DFT-PBEsol gives Hg at the Al position (Hg_Al) in NiCu2Al in #123 (site fraction 1/8) a substitution energy E_sub of 1.65 eV.

MACE-MPA-0 (machine-learned potential) predicts that MoCr4(100) in #87 (9.7 Å slab) has a surface energy γ of 2.97 J/m2.

r2SCAN+rVV10 predicts that Nb4SeS7 in #156 has a mean atomic volume of 19.9 Å³/atom.

rVV10 gives Cr at the Sn position (Cr_Sn) in berndtite (SnS2) in #164 (site fraction 1/9) (remark: doubtful: the moment doesn't fit the electron count, so bands are partly filled on this k-mesh) a total spin magnetic moment of the cell of 2.28 μB and a highest spin magnetic moment among all atomic sites of 2.574 μB.

PET-OMAD-S (machine-learned potential) gives La2YGa3N6 in #5 a K0 of 134 GPa.

DFT-r2SCAN predicts that MgTi2Ir2 in #127 has a calculated band-gap energy of 0.00 eV.

DFT-r2SCAN gives Ru at the In position (Ru_In) in CsCl-type PdIn (site fraction 1/16) an electronic density of states near the Fermi level (within about 0.4 eV) of 0.412 states/eV per atom.

DFT-PBEsol predicts that Sr at the La position (Sr_La) in LaIrPdAs2 in #129 (site fraction 1/8) has a substitution energy E_sub of 1.11 eV.

OFR2 gives Fe at the Co position (Fe_Co) (3-fold site) in CoAg in #164 (Fe doping level: 6.25%) an electronic density of states near the Fermi level (within about 0.4 eV) of 0.754 states/eV per atom and a highest spin magnetic moment among all atomic sites of 2.817 μB.

r2SCAN+D3(BJ) predicts that a neutral S self-interstitial (S_i) in Mo4S5Te3 in #6 (24-site supercell) has a largest displacement of a host atom of 1.725 Å.

r2SCAN+D3(BJ)-ATM+SOC gives a neutral Sb vacancy (V_Sb) (next to 3 Al and 1 Ga) in Ga3AlAs3Sb in #160 (48-atom cell, μi = μi(pure element)) (remark: doubtful: it includes the strain energy of another functional's geometry) a formation energy E_f of 2.80 eV.

DFT-r2SCAN gives a neutral Si-on-Mg antisite in MgLaAgSi2 in I-4m2 (25-atom cell, from the pure elements) a formation energy E_f of 1.40 eV.

r2SCAN-L gives Na at the Ti position (Na_Ti) in LiNbO3-type MgTiO3 in #161 (site fraction 1/8) a total spin magnetic moment of the cell of 3 μB and a highest spin magnetic moment among all atomic sites of 0.567 μB.

DFT-r2SCAN gives VCr in Fd-3m an electronic density of states near the Fermi level (within about 0.2 eV) of 0.952 states/eV per atom and an average Fermi velocity of 4.457 10⁵ m/s.

rev-vdW-DF2 gives PbBi2TeSe3 in P2/m a calculated band-gap energy of 0.18 eV.

DFT-HSE06 gives neutral antisite Pb on the Sn sublattice (Pb_Sn) in a sheet of PbSnSe2 (36-site supercell) (remark: doubtful) an ionization potential of 6.06 eV.

DFT-HSE06 gives W at the Mo position (W_Mo) (next to 4 S and 2 Te) in a sheet of Mo2S3Te (site fraction 1/12) (remark: doubtful) an electron affinity χ of 4.53 eV.

DFT-r2SCAN gives MnFe2(001) in #69 (6.0 Å slab) a total magnetic moment per atom of 1.99 μ_B/atom.

DFT-HSE06 gives Sc4Ru2NiGa in #166 an electronic density of states near the Fermi level (within about 0.4 eV) of 0.368 states/eV per atom.

HSEsol predicts that the (100) surface of BaSrCrO4 in P21/m (11.1 Å film) has a highest spin magnetic moment among all atomic sites of 1.596 μB.

DFT-HSE06 predicts that C substituting for Ga (site 2 of 2) in CaGa4O7 in C2/c (1 in 8) has a unit cell dimension a of 13.96 Å, a lattice parameter b of 8.911 Å, a unit-cell edge length c of 5.632 Å, an average distance from the dopant site to its 4 nearest neighbors of 1.700 Å and a lattice volume change on a per-atom basis of 0.852 %.

DFT-HSE06 predicts that a neutral Si vacancy (V_Si) (site 3 of 7) in GeSi11 in #146 (48-site supercell) has a calculated HOMO-LUMO energy gap ΔEHL of 0.000 eV, a total spin magnetic moment of the cell of 2 μB and a highest spin magnetic moment among all atomic sites of 0.272 μB.

DFT-PBEsol predicts that Ag substituting for Pd (site 3 of 4) in Pd9NiIn2 in P4/mmm (1 in 18) has a substitution energy E_sub of 0.35 eV.

DFT-r2SCAN gives a neutral Na self-interstitial (Na_i) in NaBa3Ru2O9 in #164 (30-site supercell) a largest displacement of a host atom of 0.640 Å.